{"formula": "α-Al2O3(0001) slab with a fluorinated surface holding 15.3 F per nm²", "case": "ligand transfer F* + HI → I* + HF, which hands I to a top Al atom (originally bonded to 3 O and 3 F), surface area of 1.37 nm² per cell", "xc": "ωB97M-V//r²SCAN+rVV10", "remark": "not checked against measurements", "reactant adsorption energy before reaction (negative means binding) [eV]": -0.17, "ΔE_r from isolated reactants to desorbed products [eV]": 1.78, "energy of the adsorbed product state with respect to the separated reactants [eV]": 1.65, "desorption energy of the product molecule [eV]": 0.13}
{"formula": "amorphous In-Ga oxide (In:Ga = 2:1)", "case": "O atom (bonded to 3 In and 1 Ga; 2.02 Å from the defect) at interstitial H (charge -1; as a hydroxyl; nearest metals Ga at 2.3 Å, In at 2.6 Å, Ga at 2.7 Å, In at 3.0 Å and Ga at 3.5 Å)", "xc": "r²SCAN", "remark": "not checked against measurements; a learned potential made the glass; it may ionize in a larger cell; metals trap two of the electrons, and in HSE06 such forms are almost never as stable as charge +1; includes a lasting rearrangement of the glass; without the cell's charged background, about 0.2 eV higher per unit of positive charge; with the core hole its sign may differ", "initial-state ΔBE(O 1s) vs. the O mean in the defect-free film [eV]": 0.13, "initial-state O 1s core-level binding energy shift relative to the same atom in the defect-free structure [eV]": -0.18}